formula & space group & system & functional & remark & surface energy [J/m²] \\
\hline
CaYPt₂(1 1 0) surface & Fm3̄m & slab thickness = 7.3 Å & HSEsol & doubtful: it includes the strain energy of another functional's geometry & 1.1 \\
SrCo₂GeN(1 0 0) surface & Cmcm & slab thickness = 3.9 Å & PET-OMat-S (machine-learned potential) & - & 1.1 \\
scheelite-type cesium pertechnetate(0 0 1) surface & - & slab thickness = 3.5 Å & MACE-MPA-0 (machine-learned potential) & doubtful & 0.2 \\
La₂Rh₂Zn(0 0 1) surface & C2/c & slab thickness = 3.8 Å & optB88-vdW & doubtful: it includes the strain energy of another functional's geometry & 1.4 \\
WAlO₄(1 1 0) surface & C2/m & slab thickness = 14.5 Å & HSE03 & doubtful: it includes the strain energy of another functional's geometry & 1.5 \\
YSc2Al & P4mm & (110) surface, 4.7 Å film & PET-OMat-S (machine-learned potential) & - & 1.0 \\
TiW₂Mn(1 1 0) surface & F4̄3m & slab thickness = 8.6 Å & r2SCAN meta-GGA & doubtful & 2.6 \\
BaZnCl₄(0 0 1) surface & Pbcn & slab thickness = 10.2 Å & r2SCAN meta-GGA & - & 0.2 \\
Ir₂ZnGa(1 1 0) surface & P4/mmm & slab thickness = 6.4 Å & HISS & doubtful: it includes the strain energy of another functional's geometry & 2.2 \\
Tl₂MnSnTe₄(1 0 0) surface & I4̄2m & slab thickness = 12.6 Å & MACE-MPA-0 (machine-learned potential) & not the ground state & 0.1 \\
PdAuAg4 & C2/m & (100) surface, 17.0 Å film & HSE06 hybrid DFT & doubtful: it includes the strain energy of another functional's geometry & 0.9 \\
Ta₂SnO₆(0 1 0) surface & C2/m & slab thickness = 7.7 Å & BEEF-vdW & doubtful: it includes the strain energy of another functional's geometry & 0.6 \\
Ti₄Mo(0 1 0) surface & P2₁/m & slab thickness = 8.7 Å & rev-vdW-DF2 & doubtful: it includes the strain energy of another functional's geometry & 2.1 \\
ordered Hf₀.₅Ti₀.₅N(112̄0) surface & R3̄m & slab thickness = 9.3 Å & optB88-vdW & doubtful: it includes the strain energy of another functional's geometry & 3.0 \\
Cd2HgSeTe2 & Cmc21 & (010) surface, 7.8 Å film & TM & doubtful: it includes the strain energy of another functional's geometry & 0.2 \\
Sn4PSe3 & I4/mmm & (100) surface, 5.8 Å film & PET-MAD-S 1.6 (machine-learned potential) & - & 0.2 \\
Sc3Pd2In3 & P-62m & (10-10) surface, 12.8 Å film & PET-MAD-S 1.6 (machine-learned potential) & - & 1.6 \\
Ni3In & Pm-3m & (311) surface, 5.6 Å film & HSE06 hybrid DFT & doubtful: it includes the strain energy of another functional's geometry & 1.4 \\
CaMg₅Cu₂(0 1 0) surface & Immm & slab thickness = 12.3 Å & HSE06 hybrid DFT & doubtful: it includes the strain energy of another functional's geometry & 0.8 \\
Hf5Co4Pd & P4/mmm & (101) surface, 9.2 Å film & r2SCAN+rVV10 & doubtful: it includes the strain energy of another functional's geometry & 2.7 \\
PdCu₅(1 0 0) surface & Cmmm & slab thickness = 5.5 Å & SevenNet-l3i5 (machine-learned potential) & - & 1.5 \\
K₂AgCoH₆(112̄0) surface & P3̄m1 & slab thickness = 11.2 Å & BLYP & doubtful: it includes the strain energy of another functional's geometry & 0.2 \\
YAu₂Ga₂(1 0 0) surface & I4/mmm & slab thickness = 7.9 Å & PET-MAD-S 1.6 (machine-learned potential) & - & 1.2 \\
ThCr2Si2-type BaRu₂As₂(1 0 1) surface & I4/mmm & slab thickness = 11.8 Å & GGA-PBEsol & - & 1.4 \\